Calculated properties

Compound	Space group	Method	Energy of mixing from HgTe and ZnTe in the F-43m structure [meV/atom]
ZnHg3Te4	P-43m	PBEsol	8.403